Simulation summary

We ran transition-state theory on r2SCAN+rVV10 on the reaction O-H* + Hf(NMe2)4 → O-Hf(NMe2)3* + HNMe2 (Hf(NMe2)4 = tetrakis(dimethylamido)hafnium) at a full inhibitor layer of (3-aminopropyl)triethoxysilane (bound by APTES + H* → SiC7H18NO2* + C2H6O; 1.4 per nm²), less one molecule per cell, on amorphous SiO2 with 4.1 OH per nm² (1.45 nm² cell, gas at 10 Pa) (remark: not checked against measurements; from a constrained structure, not a true saddle; one patch of a glass that a learned potential made; the slab has a lower form; with estimated vibrations) and found that its log10(r_net / s⁻¹) per site at 150 °C, competing reactions neglected is 4.1, its log10(r_net / s⁻¹) per site at 250 °C, competing reactions neglected is 4.1 and its log10(r_net / s⁻¹) per site at 350 °C, competing reactions neglected is 3.5.
When the reaction [C5H7O2]* + Hf(NMe2)4 → NMe2* + [C5H7O2]Hf(NMe2)3* (Hf(NMe2)4 = tetrakis(dimethylamido)hafnium) at a full inhibitor layer of acetylacetone (enol) (bound by Hacac + OH* → C5H7O2* + H2O; 2.0 per nm²), less one molecule per cell, on OH-terminated amorphous TiO2 (4.1 OH nm⁻²) (slab cell with a surface area of 1.46 nm²) is calculated with r2SCAN+rVV10 (remark: not checked against measurements; from a constrained structure, not a true saddle; one patch of a glass that a learned potential made), the TS energy relative to separated reactants is -0.32 eV and the activation barrier relative to the adsorbed state is 1.44 eV.
When the gas-phase reaction Nb(OEt)5 → Nb(OH)(OEt)4 + C2H4 is calculated with PBE0-D3(BJ) (remark: not checked against measurements), the one-step enthalpy of the transition state relative to the reactants at 298 K is 257.6 kJ/mol and the single-step entropy of the transition state relative to the reactants at 298 K and 1 bar is 11 J/(mol K).
When the gas-phase dissociative electron attachment e⁻ + Cu(acac)(SMe2) → Cu(SMe2)⁻ (as loosely held pieces) + acac (acac: acetylacetonato) is calculated with PBE0-D3(BJ)//ωB97X-D3(BJ) (remark: not checked against measurements; a ground state's spin is unsure), the thermochemical reaction threshold ΔE(0 K) is 3.23 eV.
When an O atom (bonded to 2 In and 2 Ga; 3.10 Å from the defect) at an O vacancy (charge +2; the missing O was bonded to 3 In; nearest metals In at 2.3 Å, In at 2.6 Å, In at 2.7 Å, Ga at 2.8 Å and Ga at 3.1 Å) in a-InGaZnO4 model prepared by cooling at 3 K/ps is calculated with LAK on r2SCAN geometries (remark: such values missed their lab check; a learned potential made the glass), the ¹⁷O quadrupolar coupling constant C_Q is -1.97 MHz.
We ran HSE on (O_Se–V_Se) pair, both in one Se plane, in free-standing trigonal-prismatic (2H) monolayer MoSe2 (remark: not checked against measurements) and found that its complex binding energy (neutral defects, positive if bound) is 0.03 eV.
When the reaction Ru(EtCp)2 → C14H17Ru* + H* (by C-H scission; Ru(EtCp)2 = bis(ethylcyclopentadienyl)ruthenium) at a full inhibitor layer of butanethiol (bound by BuSH → C4H9S* + ½ H2; 5.9 per nm²) on clean molybdenum (110) surface (in-plane cell area 1.54 nm², pressure of the gas 10 Pa) is calculated with transition-state theory on r2SCAN+rVV10 (remark: not checked against measurements; from a constrained structure, not a true saddle; the final products' energy is unknown; the inhibitors move aside, over an unknown barrier; with estimated vibrations), the log10(r_net / s⁻¹) per site at 150 °C, competing reactions neglected is -47.9, the log10(r_net / s⁻¹) per site at 250 °C, competing reactions neglected is -39.0 and the log10(r_net / s⁻¹) per site at 350 °C, competing reactions neglected is -33.0.
When a peroxo species hosting self-trapped holes (charge state +2) in amorphous In-Ga-Zn-O (cation composition 3:2:1) is calculated with HSE06 (relaxed in HSE06) (remark: a learned potential made the glass; not checked against measurements, and a related check on crystals missed), the standard deviation over sites at the top of the valence band of the effective correlation energy U is 0.21 eV.
We ran r²SCAN on a Mo interstitial defect (Mo_i) in CoSi2 (Fm-3m, No. 225) (remark: not checked against measurements) and found that its E_f − E_f,min for Mo sites, Co-rich limit bounded by zero native defect formation energy is 0.00 eV, its E_f − E_f,min for Mo sites, Si-rich limit bounded by zero native defect formation energy is 0.00 eV and its E_f − E_f,min for Mo sites at mid-range chemical potentials is 0.00 eV.
When a-In-Zn-O (In:Zn = 5:1) containing an O_i defect (site whose q = 0 optimized structure is a peroxide, cation distances 2.11 and 2.27 Å (both In) for one O, 2.15 Å (Zn), 2.23 Å (In) and 2.23 Å (In) for the other) is calculated with r²SCAN (remark: a learned potential made the glass; not checked against measurements, and a related check on crystals missed; a single hole may be bound too weakly; one site in one model), the effective electron–electron correlation energy U is -0.27 eV.
We ran rev-vdW-DF2 on the cleavage of cyclo[CH(SiCl)CHCHCHCH]* into C5H5* and SiCl* on the Si-terminated (10-11) facet of hexagonal-phase MoSi2 (remark: not checked against measurements) and found that its ΔE_rxn (species adsorbed separately) is 0.35 eV.
When a substitutional N impurity at the Se site (N_Se) in As2Se3 (C2/m, No. 12) (4i Wyckoff site, 3 As neighbours, mean distance 2.59 Å, chemical potentials set to the elemental phases) is calculated with rev-vdW-DF2 with HSE06 band edges (remark: not checked against measurements), the defect formation energy at mid-gap is 1.93 eV and the q minimizing the formation energy E_f(q) at EF = Eg/2 above the VBM is -1 e.
When a surface Ni atom (bonded to H and 4 Si, and to B of the adsorbate; 0.2 Å above the adsorbate-free surface's top heavy atom) beside reacted B2H6 (split into B2H5 (on Ni and Si) and H (on Si)) on clean NiSi(010) slab (Miller indices referred to the Pnma cell with b shortest) (θ = 0.89 nm⁻²) is calculated with PBEsol ΔSCF on r2SCAN+rVV10 geometries (remark: its lab check passed, but had no case like this; the thin slab distorts; the surface is metastable, as it has a lower form; other products may be lower), the Ni 2p3/2 chemical shift referenced to the substrate's own Ni 2p3/2 line is -0.62 eV.
When tetragonal (P42/nmc) Hf0.5Zr0.5O2 with Mg on 3.12% of the cation sites and compensating vacancies on 1.56% of the O sites (clamped to the polar phase's (111) plane at 0% biaxial strain, in its own lowest orientation, one quasi-random Zr16Hf15MgO63 cell) is calculated with r2SCAN+rVV10, the average QTAIM atomic charge of Mg is 1.77 e, the average QTAIM atomic charge of Hf is 2.73 e, the average QTAIM atomic charge of Zr is 2.70 e and the average QTAIM atomic charge of O is -1.36 e.
When the reaction hfac* + HCOOH* → Hhfac* + HCOO* on Ru(0001) (Hhfac: hexafluoroacetylacetone (enol), hfac: hexafluoroacetylacetonate) is calculated with harmonic transition-state theory on rev-vdW-DF2 (remark: this method missed its lab check on barriers; a lower minimum lies just before the saddle), the log10 of the forward reaction rate per site in s⁻¹ at unit coverages and 200 °C is 11.7, the log10 of the forward reaction rate per site in s⁻¹ at unit coverages and 300 °C is 11.8 and the log10 of the forward reaction rate per site in s⁻¹ at unit coverages and 400 °C is 11.9.
We ran PBE0-D3(BJ) on the gas-phase reaction InMe2(NHtBu) → InMe2(NH2) + Me2C=CH2 and found that its magnitude of the imaginary frequency at the transition state is 1303 cm-1, its internuclear distance of the partially broken C-H bond in the activated complex is 1.643 Å, its internuclear distance of the partially broken N-C bond in the activated complex is 1.545 Å and its forming N-H bond length in the transition state is 1.167 Å.
We ran r²SCAN on an O atom (bonded to 4 In; to 3 In without the defect; 2.72 Å from the defect) at an O vacancy holding one H (charge -1; as H on metal; the missing O was bonded to 3 In; nearest metals In at 1.4 Å, In at 1.9 Å, In at 2.3 Å, In at 3.1 Å and In at 3.8 Å) in amorphous In2O3 (remark: such values missed their lab check; a learned potential made the glass; metals trap two of the electrons, and in HSE06 such forms are almost never as stable as charge +1) and found that its ¹⁷O quadrupolar coupling constant C_Q is 3.72 MHz and its ηQ is 0.52.
We ran rev-vdW-DF2//r2SCAN+rVV10 on Mo(CO)6 adsorbed on H-terminated Si0.5Ge0.5(100)-(2×1) (one H per dimer atom) (slab cell with a surface area of 1.22 nm²) (remark: not checked against measurements; one random arrangement of the alloy) and found that its molecular adsorption energy (negative if bound) is -0.36 eV.
We ran PBEsol ΔSCF on r2SCAN+rVV10 geometries on a surface Ti atom (bonded to H and 7 Si, and to Si of the adsorbate; level with the adsorbate-free surface's top heavy atom) beside reacted Si2H6 (split into 2 × SiH3 (on Si and Ti)) on TiSi2(001) (Strukturbericht C54, clean surface) (θ = 0.64 nm⁻²) (remark: its lab check passed, but had no case like this; the thin slab distorts; the surface is metastable, as it has a lower form; its calibration, in a metal, may not carry over; other products may be lower) and found that its binding energy Eb of the titanium 2p3/2 level with respect to the Fermi energy after calibration to one experimental line is 453.87 eV.
We ran DFT-LDA on Ca/Zr co-doped rocksalt AlN with 4.17% Ca and 4.17% Zr on the cation sites (σ = 0, single SQS configuration, Al44Ca2Zr2N48) (remark: the same calculation in r2SCAN+rVV10 missed its lab check) and found that its ΔE vs. wurtzite (B4) is 190.2 meV per formula unit.
We ran ωB97M-V//ωB97X-D3(BJ) on gaseous Ni(HCOO)Cl and found that its ground-state spin degeneracy 2S+1 is 3.
We ran HSEsol on Re on Ga's site in wurtzite GaN (P63mc) (in its lowest form at each charge) (remark: not checked against measurements) and found that its (+2/+1) thermodynamic transition level above the valence band edge is 1.96 eV, its pressure dependence of the (+2/+1) level above EV, d(ET − EV)/dP is -8 meV/GPa and its pressure coefficient of the depth of the (+2/+1) charge transition level below the conduction band edge is 45 meV/GPa.
When a substitutional C impurity at the B site (C_B) in hexagonal BN is calculated with r2SCAN+rVV10, the number of unpaired electrons in the +1 charge state is 0.0, the number of unpaired electrons in the 0 charge state is 1, the number of unpaired electrons in the -1 charge state is 0.0 and the local magnetic moment on the C atom in charge state 0, within its PAW sphere is 0.39 Bohr magnetons.
We ran rev-vdW-DF2 + harmonic transition-state theory on boron outdiffusion at the tantalum (110) surface (areal density 1.6 B atoms/nm², from the strongest binding site no more than 2.15 Å below the surface to the strongest one on it) (remark: not checked against measurements) and found that its log10 of the rate coefficient in 1/s at 200 °C is 2.4, its log10 of the rate coefficient in 1/s at 300 °C is 4.3 and its log10 of the rate coefficient in 1/s at 400 °C is 5.6.
We ran harmonic transition-state theory on RPBE//rev-vdW-DF2 on SiCl3I* → SiCl3* + I* on the Si-terminated tetragonal WSi2(112) surface and found that its log₁₀(k_−1/s⁻¹), reverse step, per site with θ = 1 for each reacting adsorbate, T = 300 °C is -6.4 and its log10 of the reactive sticking probability at 300 °C is -11.6.
We ran GGA-PBEsol on H_i in the Mo(110)-electrode/amorphous SiO2/Mo(110)-electrode stack with 1.8 nm⁻² of excess O (electrode side of interface 1, 3.8 Å from the interface, 8.9×10¹³ /cm²) (remark: one site in one model) and found that its net Bader charge of the H atom is -0.49 e.
We ran r2SCAN+rVV10 on the etch step (*Ge)2(*GeBr)GeBr → the surface without it + GeBr2(g) (GeBr2 leaving, with its neighbour's Br; once the site has reacted with 1 Br2) on clean Ge(100)-p(2×2) with buckled dimers (A = 1.28 nm² per surface cell) (remark: for the first to leave a perfect terrace) and found that its ΔE_ZPE for the reaction to the separated products is -0.08 eV.
We ran GGA-PBEsol on wurtzite InN (P63mc, No. 186) (remark: the host's gap nearly or wholly closes in this functional) and found that its on-site IFC of N (softest axis) is 12.9 eV/Å², its on-site IFC of N (intermediate axis) is 13.5 eV/Å² and its on-site IFC of N (stiffest axis) is 13.5 eV/Å².
We ran r2SCAN-D4//ωB97X-D3(BJ) on the gas-phase ion-pair formation e⁻ + Bi(OtBu) → Bi⁻ + OtBu⁺ (rearranged) + e⁻ (remark: not checked against measurements) and found that its thermochemical reaction threshold ΔE(0 K) is 7.04 eV.
When SiH(NMe2)3 adsorbed on fluorinated monoclinic HfO2(-111), with 18.3 F per nm² (not dissociated, surface concentration 0.76E14 cm-2) is calculated with rev-vdW-DF2//r2SCAN+rVV10 (remark: not checked against measurements; the surface is metastable, as it has a lower form; a bond of the surface opens), the energy of adsorption, negative when adsorption is favorable is -1.67 eV.
We ran rev-vdW-DF2 on the reaction Zr(CH3)* → Zr(CH2)* + H* on Si-terminated ZrSi2(021) (axes c < a < b) (remark: this method puts whole depositions too far uphill) and found that its ΔE_rxn (species adsorbed separately) is -0.13 eV.
We ran r²SCAN on a Zn atom (neighbours O at 1.89, 1.95 and 1.99 Å; H at 1.66 Å; nearest metal Zn at 3.10 Å; 1.66 Å from the defect) at an O vacancy holding two H (charge 0; as two H on metals; the missing O was bonded to 4 Zn; nearest metals Zn at 1.7 Å, Zn at 1.8 Å, Zn at 2.8 Å, Zn at 2.9 Å and Zn at 3.7 Å) in amorphous Ga-Zn oxide (Ga:Zn = 1:5) (remark: such values missed their lab check; a learned potential made the glass) and found that its electric quadrupole interaction constant C_Q(⁶⁷Zn) is 15.1 MHz and its ηQ is 0.86.